DFT results

Mg4(SO4)3(SeO4) (P-4m2) was studied in r²SCAN+U, scaled to measurement, where its r²SCAN+U emission energy E_em of Mn²⁺ equals 2.59 eV.
Within r²SCAN+U, scaled to measurement, CsTlMgSnO4 (P21) is found to have a r²SCAN+U emission energy E_em of Mn²⁺ of 2.37 eV.
Sr₂Ca₂Be₃SO₄F₁₂ (P4̄, no. 81) was studied in r²SCAN+U, scaled to measurement, where its r²SCAN+U emission energy E_em of Mn²⁺ equals 2.57 eV.
Mg3TeO6 (C2/c) was studied in r²SCAN+U, scaled to measurement, where its r²SCAN+U emission energy E_em of Mn²⁺ equals 2.32 eV.